Computed values

Ag6TlKSe4 (Cm, no. 8) / DFT-PBEsol / average electron effective mass: 0.22 m0
Ge2STe(010) slab (Cm, no. 8), 6.0 Å film / revPBE / electron affinity (EA): 4.0 eV
InGaAl2N4 (Pm) / DFT (LDA) / calculated bandgap: 1.8 eV
GeSi2N4 (Pm) / HSE06@PBE / calculated largest energy gap near the Fermi level: 5.213 eV / calculated HOMO-LUMO energy gap ΔE_HL: 5.213 eV
BiAsSeTe2 (R3m, no. 160), isolated sheet, 2 layers / r2SCAN+D4 / calculated lowest direct band-gap energy E_dir: 0.655 eV
WNbTe4 (P-6m2, no. 187), neutral niobium antisite on the tellurium site (next to 3 Nb), 24-atom cell, from the pure elements / MACE-MPA-0 (machine-learned potential) (remark: doubtful: it includes the strain energy of another functional's geometry) / E_form: 3.5 eV
Ge3Si3N8 (R3), neutral N vacancy (next to 2 Ge and 1 Si), 28-atom cell, from the pure elements / MACE-MPA-0 (machine-learned potential) / E_form: 2.4 eV
AuPdZn2 (Fm-3m), (110) surface, 4.4 Å film / DFT (LDA) (remark: doubtful: it includes the strain energy of another functional's geometry) / surface energy per unit area: 1.7 J/m^2
InSc2YN4 (Pmm2, no. 25), neutral neon interstitial defect, under +2% of biaxial strain in the (001) plane (on the ordered crystal's own axes), 32-atom cell / TPSS / calculated largest energy gap near the Fermi level: 0.938 eV / calculated HOMO-LUMO energy gap ΔE_HL: 0.938 eV
aragonite-type strontium carbonate / PBE+D3 / calculated bandgap: 4.5 eV
AlGa2P3 (P3m1, no. 156), neutral gallium vacancy (site 1 of 2), 24-atom cell / DFT-PBEsol (remark: doubtful) / total spin magnetic moment of the cell: 0.000 μ_B / maximum local spin moment: 0.000 μ_B
ZnAl6 (R-3m), neutral Al vacancy (site 1 of 3), 28-atom cell, Al-rich / DFT-PBE / E_form: 0.6 eV